DFT results

With PBE, we obtain for a neutral vacancy on the mercury sublattice in ordered Cd₀.₅Hg₀.₅Se [P3m1] (36 atoms/cell) (remark: doubtful) a M_tot per cell of 0.128 Bohr magnetons and a largest atomic spin magnetic moment of 0.009 Bohr magnetons.